First-principles data

Within PBE0-D3(BJ)//ωB97X-D3(BJ), the gas-phase dissociative electron attachment e⁻ + Se(NMe2) → Se + NMe2⁻ (remark: not checked against measurements) is found to have a thermochemical threshold energy at 0 K of 2.12 eV.
Within ωB97M-V//ωB97X-D3(BJ), the production of PF3⁻ plus Ir(PF3)3 by dissociative attachment of a free electron to vapor-phase Ir(PF3)4 (remark: not checked against measurements) is found to have a thermochemical threshold energy at 0 K of 2.11 eV.